First-principles data

1. rhombohedral Ga$_{4}$BP$_{4}$Sb(11$\bar{2}$0) slab (R3m), 5.7 Å thick layer: r2SCAN+D4 density of states within about 0.2 eV of the Fermi level 0.116 states/eV per atom
2. triclinic Al$_{3}$B$_{5}$N$_{5}$P$_{3}$ (P1), V$_{P}^{×}$ center (next to 4 B), cell size N$_{atoms}$ = 32: sX-LDA computed widest gap near the Fermi level 0.864 eV, computed gap between filled and empty levels 0.743 eV, net spin moment of the cell 1 μB, largest spin moment on one atom 0.317 μB
3. MgZrPtPd (F-43m), (110) surface, 11.4 Å film: HSE06 work function 3.94 eV
4. orthorhombic MgAl$_{2}$O$_{4}$ (magnesium aluminate) (Cmcm), C$_{O}$ center (next to 3 Al), substitution level 1/24: HSE06 computed widest gap near the Fermi level 2.403 eV, computed gap between filled and empty levels 2.403 eV, net spin moment of the cell 2 μB, largest spin moment on one atom 1.065 μB
5. triclinic Li$_{6}$Nb$_{2}$PO$_{6}$ (P1), close dopant pair: WC (remark: doubtful: it includes the strain energy of another functional's geometry) interaction energy of the pair (negative for attraction) -0.409 eV
6. tetragonal barium calcium antimonide BaCaSb (P4/nmm): HSE06 computed band gap 0.00 eV
7. tetragonal ordered Sn$_{0.4}$Si$_{0.6}$ (I$\bar{4}$m2): AM05 computed gap between filled and empty levels 0.051 eV
8. cubic sodium silver hafnium sulfide NaAg$_{3}$HfS$_{4}$ (P$\bar{4}$3m), V$_{Na}^{×}$ center, 36-atom supercell, referenced to the pure elements: PET-OMat-S+D3(BJ) (machine-learned potential) formation energy 2.73 eV
9. Ti2V10Cr3Mo (Pmmm): HSE06 volume 13.2 Å³/atom
10. PbO2 (Pnma), Hf substituting for Pb, 1 in 8: r2SCAN (remark: doubtful) substitution energy -8.24 eV
11. Ti4ZnGeC2 (P-6m2), (11-20) surface, 6.1 Å film: LDA work function 3.45 eV
12. MgBi2O6 (P42/mnm), Fe substituting for Bi, 1 in 8: r2SCAN substitution energy 0.33 eV
13. SrAgO2 (C2/m), Pt substituting for Ag (10-fold site), 1 in 6: optB88-vdW net spin moment of the cell 0.998 μB, largest spin moment on one atom 0.456 μB
14. rhombohedral sodium cadmium arsenide Na$_{4}$CdAs$_{2}$ (R$\bar{3}$m), V$_{Na}^{×}$ center (9-fold site), 28-atom supercell, referenced to the pure elements: LDA (remark: doubtful: it includes the strain energy of another functional's geometry) formation energy 1.78 eV
15. trigonal zirconium titanium tin sulfide ZrTiSnS$_{6}$ (P3m1), Ga$_{Ti}$ center, substitution level 1/4: rVV10 substitution energy 3.31 eV
16. Rb3MnH5 (I4/mcm), neutral H vacancy (1-fold site), 36-atom cell: LDA (remark: not the ground state) computed widest gap near the Fermi level 1.197 eV, computed gap between filled and empty levels 0.214 eV
17. Pb6Se5Te (Pmmm), Br substituting for Se (site 2 of 3), 1 in 20: HSE06 (remark: doubtful: differences from other cells or methods may come from unequal k-meshes, smearings or other settings) substitution energy 0.06 eV
18. monoclinic intermetallic Ni$_{4}$Au$_{2}$CuAg$_{2}$ (C2/m): PBEsol magnetic moment 0.11 μB/atom
19. ZnN6 (P1), Ni substituting for Zn, 1 in 4: EV93 net spin moment of the cell 2.011 μB, largest spin moment on one atom 1.483 μB
20. tetragonal intermetallic YNi$_{4}$Sn$_{6}$ (I$\bar{4}$2m): PBEsol formation energy -0.35 eV/atom
21. rhombohedral intermetallic Ru$_{2}$Co$_{5}$(10$\bar{1}$1) slab (R$\bar{3}$m), 11.0 Å thick layer: AM05 magnetic moment 1.17 μB/atom
22. tetragonal intermetallic LaIr$_{2}$Ga$_{2}$ (P4/nmm): PET-OMAD-S (machine-learned potential) elastic constant C44 13.78 GPa, Poisson's ratio (Hill average) 0.424, longitudinal speed of sound in a polycrystal 3.745 km/s, transverse speed of sound in a polycrystal 1.362 km/s, elastic Debye temperature 174.0 K
23. orthorhombic intermetallic Sr$_{2}$Pb(001) slab (Pnma), 15.1 Å thick layer: r2SCAN+SOC electron affinity 2.54 eV
24. tetragonal intermetallic RuIr$_{2}$NiAl$_{4}$(110) slab (P4mm), 10.5 Å thick layer: BLYP density of states within about 0.2 eV of the Fermi level 0.400 states/eV per atom